formula	symmetry	experiment	theory	bulk modulus B$_{0}$ [GPa]
cobalt disilicide	No. 12	CoSi2 (Fm-3m): bulk modulus = 158 GPa (298 K, 660 Å film on Si(100), from fitted C11 and C12, Brillouin scattering)	r2SCAN	174